First-principles data

combined attack of HF and H3O⁺ on an Y(OH)2(H2O)-OY(OH)2(H2O) cluster representing Y2O3 with Y–O bond rupture in aqueous medium, microsolvated by 3 additional H2O, c(preassociated etchant) = 1 mol/L, entering ligand first adds to the metal center by LC-ωPBE-D3(BJ)/SMD//B3LYP-D4 (remark: this method missed its lab check; includes the metal's uptake of water; the metal may hold too few waters; forms with a further bridge, which can be much lower, were left out) => Gibbs energy of the intermediate relative to the separated reactants (with the bond whole and a new group other than water on the metal, 25 °C) -211.8 kJ/mol, Gibbs energy of the second transition state relative to the separated reactants (Y-O breaks, 25 °C) -169.9 kJ/mol, Gibbs energy of the product complex relative to the separated reactants (25 °C) -189.6 kJ/mol
the aqueous cleavage of the Si-Br bond of Si(SiH3)3-Br (a cluster model of silicon after a halogen's etch) by H3PO4, 3 further explicit waters, etchant at 1 mol/L, associative path by LC-ωPBE-D3(BJ)/SMD//B3LYP-D4 (remark: this method missed its lab check) => Gibbs energy of the intermediate relative to the separated reactants (adduct, 25 °C) 10.2 kJ/mol, Gibbs energy of the second transition state relative to the separated reactants (Si-Br breaks and H transfer, 25 °C) 14.8 kJ/mol
cleavage of the Y–O bond by HF in water for the YF2(H2O)-OY(OH)2(H2O) cluster model of Y2O3, plus 3 explicit H2O, etchant conc. 1 M, route beginning with attachment of the incoming group to the metal by ωB97M-V/C-PCM//B3LYP-D4 (remark: this method missed its lab check; includes the metal's uptake of water; the metal may hold too few waters; forms with a further bridge, which can be much lower, were left out) => Gibbs energy of the intermediate relative to the separated reactants (with the bond whole and a new group other than water on the metal, 25 °C) -181.9 kJ/mol, Gibbs energy of the second transition state relative to the separated reactants (Y-O breaks, 25 °C) -151.3 kJ/mol, Gibbs energy of the product complex relative to the separated reactants (25 °C) -125.4 kJ/mol